First-principles data

- trigonal ordered Ga0.75Al0.25P0.75Sb0.25 (space group P3m1, trigonal), biaxially strained by +1.5% in the (10-10) plane: GFN1-xTB (tight binding) E_strained − E_unstrained 4.067 meV/atom, average in-plane stress (σxx + σyy)/2 (tensile > 0) 1.887 GPa